1. amorphous MgSiO$_3$ with one added Rh atom, charge 0 e, most stable site in each amorphous cell, cell-averaged: r2SCAN (remark: this method missed its lab check; a learned potential made the glass) distance between Rh and the closest atom 2.04 angstrom
2. amorphous SrTiO$_3$ with one added Rh atom, charge -1 e, most stable site in each amorphous cell, cell-averaged: r2SCAN (remark: this method missed its lab check; a learned potential made the glass) distance between Rh and the closest atom 2.00 angstrom